First-principles data

At the HSE06 level, C on N's site next to Ti on Al's site in wurtzite AlN (P63mc) (charge +1, spin 1/2, about C3v symmetry, nucleus: Al with 4 N at 1.89 to 1.90 Å, 2.97 Å from the atom with the most spin) (remark: the isotropic part lacks core polarization) shows an isotropic hyperfine parameter a for ²⁷Al of 9.06 MHz and a ²⁷Al anisotropic hyperfine constant b (A∥ = a + 2b) of 0.40 MHz. According to HSE06, Ca on Al's site next to Hf on Al's site in α-Al2O3 (R-3c) (charge -1, spin 1/2, about C3 symmetry, nucleus: Al with 6 O at 1.81 to 2.01 Å, 2.9 Å from the atom with the most spin, mean of 3 alike) (remark: the isotropic part lacks core polarization) has an isotropic hyperfine parameter a for ²⁷Al of 9.71 MHz and a ²⁷Al anisotropic hyperfine constant b (A∥ = a + 2b) of 0.48 MHz.